Calculated properties

We ran DFT-HSE06 on trigonal CaK2Se2 (space group P-3m1) (biaxially strained by +1.6% in the (10-10) plane) (remark: doubtful) and found that its reciprocal of the direction-averaged inverse hole effective mass is 2.275 m₀.

Experimentally, Sc2Ge2O7 (C2/m) at ambient pressure has a refractive index of 1.847. When thortveitite-type Sc2Ge2O7 (space group C2/m) (at a pressure of 3 GPa) is calculated with DFT-r2SCAN, the onset energy of strong light absorption (abs. coeff. 10/μm) is 5.587 eV, the reflectivity at 589 nm is 9.836 %, the index of refraction at 589 nm is 1.914, the Im(ñ) at 589 nm is 0.000, the index of refraction at 193 nm is 2.556 and the Im(ñ) at 193 nm is 0.660.